DFT-r2SCAN gives a Si dangling bond (backed by three Si, a model of the Pb1 centre) near the interface of SiO₂ on a Si(001) substrate (0.6 Å into the Si from interface 2, total charge 0, reaction: Si-H + HF → Si-F + H2) (remark: one path at one site in one model; the products have a lower arrangement; not checked against measurements) a final-state energy relative to the isolated neutral passivated site and gas-phase HF of -0.57 eV.